Compound; System; Method; Remark; Bond length O-Mo [Å]; Shortest bond length O-W (to the surface) [Å]; Longest bond length O-W (to the surface) [Å]; Height above the adsorbate-free surface's top heavy atom [Å]
W(110)-(2×1) with 0.5 ML of O in threefold hollow sites; "O atom (in ClMoO2; bonded to Mo, and to 3 W of the surface) of reacted MoO2Cl2 (split into ClMoO2 (on W) and Cl (on W)), surface coverage 0.88 nm⁻²"; r2SCAN+rVV10; other products may be lower; 2.06; 2.07; 2.44; 0.3